DFT results

When PbSi$_3$C$_4$ (space group P3m1, trigonal) is calculated with DFT-LDA, the E$_f$ is 0.34 eV/atom.

When L12 MnPd3 (space group Pm-3m) is calculated with PET-OMat-S (machine-learned potential), the E$_f$ is -0.25 eV/atom.

When ZnTiWO6 (space group Cm) is calculated with DFT-LDA, the E$_f$ is -2.58 eV/atom.

We ran r2SCAN meta-GGA on BiTa$_3$N$_4$O$_4$ (space group Cm, monoclinic) and found that its E$_f$ is -1.54 eV/atom.